Computed values

| Crystal | Symmetry | System | Functional | Remark | Result |
|---|---|---|---|---|---|
| CaAlSbO | #186 | - | GGA-PBEsol | doubtful: two programs disagree under PBEsol | average electron effective mass 0.36 m_e |
| LaPt2PdSi2 | #164 | - | MACE-MPA-0 (machine-learned potential) | - | atomic volume 18.2 A^3/atom |
| CaMg5As4 | #164 | (10-10) biaxial strain, ε = -4.5% | GGA-PBEsol | - | calculated E_gap 0.57 eV |
| Cs3RbNa2Sb2 | P3m1 | - | LDA | doubtful: it includes the strain energy of another functional's geometry | enthalpy of formation -0.46 eV/atom |
| Y3Te2Se | P-3m1 | - | HSE | without LO-TO splitting | ω_max(Γ) 204 cm^-1 |
| Fe3Co4Ge | #123 | 8 GPa | PBEsol+SOC | - | magnetic moment 1.78 μB per atom |
| Rb3AuCl2 | #139 | - | r²SCAN | - | lowest zone-centre optic mode frequency (negative when imaginary) 22.36 cm^-1 |
| Ta5VCN5 | P3m1 | - | HSE | - | calculated E_gap 0.00 eV |
| Mo2WB2 | P4/mbm | - | GGA-PBEsol | - | calculated E_gap 0.00 eV |
| NaInSe2 | #164 | - | BEEF-vdW | - | calculated minimum direct band gap 1.038 eV |
| ordered Na0.5Li0.5Se | #187 | - | HSE | - | atomic volume 23.3 A^3/atom |
| ZnFeSe2 | #115 | - | rVV10 | not the ground state; without LO-TO splitting | ω_max(Γ) 227 cm^-1 |
| Mg2SiGeBi4 | #82 | same cell size and shape as Mg2SiGeSb4 | r²SCAN | without LO-TO splitting | ω_max(Γ) 331 cm^-1 |
| WC-type NbN | P-6m2 | +3.6% shear strain between [11-20] and [0001] | optB88-vdW | - | lowest zone-centre optic mode frequency (negative when imaginary) 460.3 cm^-1 |
| ordered Mg0.75Zn0.25O | #166 | under uniaxial strain of -0.5% in the [0001] direction | r²SCAN | - | atomic volume 9.3 A^3/atom |
| InAl2PAs2 | I-4m2 | -1% uniaxial strain along [110] | AM05 | - | calculated minimum direct band gap 1.184 eV |
| ordered In0.25Al0.75Sb | #115 | same cell size and shape as GaAl3Sb4 | LDA | - | calculated minimum direct band gap 1.000 eV |
| HfTiNbSn | #99 | - | LDA | - | atomic volume 18.5 A^3/atom |
| SrO | #194 | initialized in the P63/mmc phase | r²SCAN | - | energy relative to the rock-salt phase 86.30 meV per atom |
| Cu3Au-type PtCu3 | - | (001) biaxial strain, ε = +2.4% | HSE | without LO-TO splitting | ω_max(Γ) 223 cm^-1 |
| CdHgZn2Se4 | #156 | - | GGA-PBEsol | - | G_VRH 18.85 GPa; aggregate Young's modulus Y (VRH) 50.86 GPa; c11 79.02 GPa; c12 43.31 GPa; c13 39.17 GPa; c33 106.5 GPa |
| ZnHfN2 | #156 | 15 GPa | GGA-PBEsol | - | atomic volume 11.2 A^3/atom |
| Ag4BC | #123 | - | r²SCAN+rVV10 | - | N(E) within ~0.4 eV of EF 0.455 states/eV per atom |
| ScInAlN3 | #156 | - | LDA | - | atomic volume 10.5 A^3/atom |